{"formula": "Mn5Ga intermetallic", "sg": "Cmmm, no. 65", "case": "(010) surface plane", "xc": "RPBE", "remark": "relaxed again to a c axis 7% shorter than its try's", "adsorption energy of atomic oxygen at the GGA-RPBE level [eV]": -1.15}
{"formula": "HfZnAl2 intermetallic", "sg": "P4/mmm, no. 123", "case": "(111) surface plane", "xc": "RPBE", "adsorption energy of atomic oxygen at the GGA-RPBE level [eV]": -1.88, "DFT-RPBE CO adsorption energy [eV]": -1.39, "RPBE adsorption energy difference ΔE_O − ΔE_CO [eV]": -0.50}
{"formula": "TaFePd6 intermetallic", "sg": "P4/mmm, no. 123", "case": "(001) surface plane, slab: large", "xc": "RPBE", "adsorption energy of atomic oxygen at the GGA-RPBE level [eV]": -0.07, "DFT-RPBE CO adsorption energy [eV]": -1.09, "RPBE adsorption energy difference ΔE_O − ΔE_CO [eV]": 1.017}
{"formula": "MnCo5Ga2 intermetallic", "sg": "P4/mmm, no. 123", "case": "(112) surface plane, slab: large", "xc": "RPBE", "adsorption energy of atomic oxygen at the GGA-RPBE level [eV]": -0.308}
{"formula": "YMgAu intermetallic", "sg": "P-62m, no. 189", "case": "(11-21) surface plane", "xc": "RPBE", "adsorption energy of atomic oxygen at the GGA-RPBE level [eV]": -2.99}
{"formula": "(100)-oriented Cu2SeBr surface", "sg": "I-42d, no. 122", "xc": "RPBE", "remark": "relaxed again to a c axis 9% longer than its try's", "adsorption energy of atomic oxygen at the GGA-RPBE level [eV]": 2.03, "DFT-RPBE CO adsorption energy [eV]": -0.35, "RPBE adsorption energy difference ΔE_O − ΔE_CO [eV]": 2.38}
{"formula": "TiMoS3 (titanium molybdenum sulfide)", "sg": "P21/m, no. 11", "case": "(001) surface plane, slab: large", "xc": "RPBE", "adsorption energy of atomic oxygen at the GGA-RPBE level [eV]": -2.25}
{"formula": "YIrGa intermetallic", "sg": "Pnma, no. 62", "case": "(210) surface plane", "xc": "RPBE", "adsorption energy of atomic oxygen at the GGA-RPBE level [eV]": -0.954, "DFT-RPBE OOH adsorption energy [eV]": 2.39, "RPBE adsorption energy difference ΔE_O − ΔE_OOH [eV]": -3.34}
{"formula": "MnFeSi (manganese iron silicide)", "sg": "P3m1, no. 156", "case": "(11-20) surface plane", "xc": "RPBE", "adsorption energy of atomic oxygen at the GGA-RPBE level [eV]": -0.63, "adsorption energy of atomic carbon at the GGA-RPBE level [eV]": 2.08, "carbon adsorption energy minus oxygen adsorption energy calculated with the RPBE functional [eV]": 2.708}
{"formula": "ZrNiIr", "sg": "Imma", "case": "slab: large", "xc": "RPBE", "remark": "−2.58 eV and −1.99 eV on other faces", "adsorption energy of atomic oxygen at the GGA-RPBE level [eV]": -1.66}
{"formula": "TaGa3 intermetallic", "sg": "I4/mmm, no. 139", "case": "(112) surface plane, slab: large", "xc": "RPBE", "adsorption energy of atomic oxygen at the GGA-RPBE level [eV]": -0.931}
{"formula": "K2PdAs2 (potassium palladium arsenide)", "sg": "Cmcm, no. 63", "case": "(110) surface plane", "xc": "RPBE", "remark": "relaxed again to a volume 14% larger than its try's", "adsorption energy of atomic oxygen at the GGA-RPBE level [eV]": 0.60, "DFT-RPBE CO adsorption energy [eV]": -0.16, "RPBE adsorption energy difference ΔE_O − ΔE_CO [eV]": 0.76}
{"formula": "YScO2 (yttrium scandium oxide)", "sg": "R-3m, no. 166", "case": "(01-12) surface plane", "xc": "RPBE", "adsorption energy of atomic oxygen at the GGA-RPBE level [eV]": -3.13, "adsorption energy of atomic chlorine at the GGA-RPBE level [eV]": -2.82, "oxygen adsorption energy minus chlorine adsorption energy calculated with the RPBE functional [eV]": -0.31}
{"formula": "GdNiGe", "sg": "Pnma", "case": "(101) surface", "xc": "RPBE", "adsorption energy of atomic oxygen at the GGA-RPBE level [eV]": -1.594}
{"formula": "Co13Ni2 intermetallic", "sg": "P-1, no. 2", "case": "(001) surface plane, slab: large", "xc": "RPBE", "remark": "relaxed again to a b axis 9% longer than its try's", "adsorption energy of atomic oxygen at the GGA-RPBE level [eV]": 0.036}
{"formula": "Pu2Ni2In intermetallic", "sg": "P4/mbm, no. 127", "case": "(001) surface plane, slab: large", "xc": "RPBE", "adsorption energy of atomic oxygen at the GGA-RPBE level [eV]": -2.14}
{"formula": "(0001)-oriented kagome CoSn surface", "xc": "RPBE", "adsorption energy of atomic oxygen at the GGA-RPBE level [eV]": -0.88, "adsorption energy of atomic carbon at the GGA-RPBE level [eV]": 0.92, "carbon adsorption energy minus oxygen adsorption energy calculated with the RPBE functional [eV]": 1.807}
{"formula": "FeCo4Ga intermetallic", "sg": "P3m1, no. 156", "case": "(01-12) surface plane, slab: large", "xc": "RPBE", "adsorption energy of atomic oxygen at the GGA-RPBE level [eV]": -0.169}
{"formula": "Ba3Ru2O7", "sg": "I4/mmm", "case": "(001) surface", "xc": "RPBE", "adsorption energy of atomic oxygen at the GGA-RPBE level [eV]": 2.58}
{"formula": "BiPdS (bismuth palladium sulfide)", "sg": "P213, no. 198", "case": "(100) surface plane", "xc": "RPBE", "adsorption energy of atomic oxygen at the GGA-RPBE level [eV]": 1.84, "DFT-RPBE CO adsorption energy [eV]": -0.35, "RPBE adsorption energy difference ΔE_O − ΔE_CO [eV]": 2.18}
{"formula": "HfNb2Mo", "sg": "Immm", "xc": "RPBE", "remark": "−2.70 eV on another face", "adsorption energy of atomic oxygen at the GGA-RPBE level [eV]": -2.309}
{"formula": "Sr6BiO8", "sg": "Fm-3m", "case": "(100) surface", "xc": "RPBE", "adsorption energy of atomic oxygen at the GGA-RPBE level [eV]": 1.84}
{"formula": "ScHf4N5", "sg": "Immm", "xc": "RPBE", "adsorption energy of atomic oxygen at the GGA-RPBE level [eV]": -1.191}
{"formula": "AgZn4 intermetallic", "sg": "P21/m, no. 11", "case": "(20-1) surface plane", "xc": "RPBE", "remark": "relaxed again to a volume 9% larger than its try's", "adsorption energy of atomic oxygen at the GGA-RPBE level [eV]": 0.64, "DFT-RPBE CO adsorption energy [eV]": 0.00, "RPBE adsorption energy difference ΔE_O − ΔE_CO [eV]": 0.65}